non-crystalline LaAlOxNy (La:Al = 61:39, O:N = 95:5); r²SCAN+rVV10 (remark: a learned potential made the glass; this method failed its lab check; its conductivities tend to be low); Allen-Feldman thermal conductivity at room temperature 0.749 W m⁻¹ K⁻¹; coefficient of thermal diffusivity at room temperature 0.351 mm²/s
non-crystalline Al0.41La0.3Y0.21Hf0.08O1.54; r²SCAN+rVV10 (remark: a learned potential made the glass; this method failed its lab check; its conductivities tend to be low); Allen-Feldman thermal conductivity at room temperature 0.800 W m⁻¹ K⁻¹; coefficient of thermal diffusivity at room temperature 0.355 mm²/s
non-crystalline In0.49Sn0.39Si0.12O1.755; r²SCAN+rVV10 (remark: a learned potential made the glass; this method failed its lab check; its conductivities tend to be low); Allen-Feldman thermal conductivity at room temperature 0.735 W m⁻¹ K⁻¹; coefficient of thermal diffusivity at room temperature 0.307 mm²/s
non-crystalline Hf0.73Si0.27O2; r²SCAN+rVV10 (remark: a learned potential made the glass; this method failed its lab check; its conductivities tend to be low); Allen-Feldman thermal conductivity at room temperature 0.692 W m⁻¹ K⁻¹; coefficient of thermal diffusivity at room temperature 0.295 mm²/s
non-crystalline Ge0.19Sb0.27Se0.54; r²SCAN+rVV10 (remark: a learned potential made the glass; this method failed its lab check; its conductivities tend to be low); Allen-Feldman thermal conductivity at room temperature 0.162 W m⁻¹ K⁻¹; coefficient of thermal diffusivity at room temperature 0.120 mm²/s
non-crystalline Al0.58Hf0.42O1.71; r²SCAN+rVV10 (remark: a learned potential made the glass; this method failed its lab check; its conductivities tend to be low); Allen-Feldman thermal conductivity at room temperature 0.952 W m⁻¹ K⁻¹; coefficient of thermal diffusivity at room temperature 0.373 mm²/s
non-crystalline Si0.57Al0.16Mg0.16Sr0.11O1.65; r²SCAN+rVV10 (remark: a learned potential made the glass; this method failed its lab check; its conductivities tend to be low); Allen-Feldman thermal conductivity at room temperature 0.899 W m⁻¹ K⁻¹; coefficient of thermal diffusivity at room temperature 0.460 mm²/s
non-crystalline Ta0.58Bi0.19Ti0.16Hf0.07O2.195; r²SCAN+rVV10 (remark: a learned potential made the glass; this method failed its lab check; its conductivities tend to be low); Allen-Feldman thermal conductivity at room temperature 0.684 W m⁻¹ K⁻¹; coefficient of thermal diffusivity at room temperature 0.299 mm²/s
non-crystalline AlZrOxNy (Al:Zr = 91:9, O:N = 59:41); r²SCAN+rVV10 (remark: a learned potential made the glass; this method failed its lab check; its conductivities tend to be low); Allen-Feldman thermal conductivity at room temperature 1.41 W m⁻¹ K⁻¹; coefficient of thermal diffusivity at room temperature 0.587 mm²/s
amorphous C56B44 at 2.977 g/cm³; r²SCAN+rVV10 (remark: a learned potential made the glass; the glass is under strong stress; this method failed its lab check; its conductivities tend to be low); Allen-Feldman thermal conductivity at room temperature 2.06 W m⁻¹ K⁻¹; coefficient of thermal diffusivity at room temperature 0.815 mm²/s
glassy 50.4In₂O₃-22.6SiO₂-15SnO₂-12ZnO (mol%); r²SCAN+rVV10 (remark: a learned potential made the glass; this method failed its lab check; its conductivities tend to be low); Allen-Feldman thermal conductivity at room temperature 0.713 W m⁻¹ K⁻¹; coefficient of thermal diffusivity at room temperature 0.294 mm²/s
non-crystalline Hf0.53Zr0.47O2; r²SCAN+rVV10 (remark: a learned potential made the glass; this method failed its lab check; its conductivities tend to be low); Allen-Feldman thermal conductivity at room temperature 0.897 W m⁻¹ K⁻¹; coefficient of thermal diffusivity at room temperature 0.352 mm²/s